We ran RPBE//rev-vdW-DF2 on OH adsorbed on Rh(111) precovered with 1.3 acac per nm² (1.57 nm² cell, acac: acetylacetonate) (remark: the same calculation in rev-vdW-DF2 missed its lab check on clean surfaces; the clean surface's cell may differ in width) and found that its change in adsorbate binding energy from the clean surface (positive = weakened, negative = strengthened) is -0.10 eV.
When the S-W pair (S_O–W_Hf) in monoclinic HfO2 (charge 0, spin 1, on the O site with 3 Hf at a mean 2.08 Å, about C1 symmetry, nucleus: S with 1 W at 2.28 Å and 2 Hf at 2.39 to 2.53 Å, part of the defect, 2.28 Å from the atom with the most spin) is calculated with DD-PBE0 on HSE06 geometries, the ³³S nuclear quadrupole coupling constant is 8.02 MHz and the N↑ − N↓ in the atom's Voronoi cell is 0.059 electrons.
We ran TASK on r2SCAN geometries on GaP (F-43m) with O on 1.56% of the P sites (3.9×10²⁰ cm⁻³) (periodic array of neutral dopants, at the undoped r2SCAN lattice, no spin-orbit coupling) (remark: not checked against measurements) and found that its total spin moment per impurity is 0.90 μ_B, its atom-resolved magnetic moment M(O) is -0.01 μ_B and its magnetic moment on the ligands of O is 0.28 μ_B.
When model 2 of an O vacancy with added 2 H near the a-HfO2/a-SiO2 interface (1.0 Å into the amorphous HfO2 from interface 1) is calculated with HISS (remark: one site in one model; a lower structure may be missing; not checked against measurements), the total energy gain from adding 2 free H atoms, charge state +2 throughout is 5.04 eV.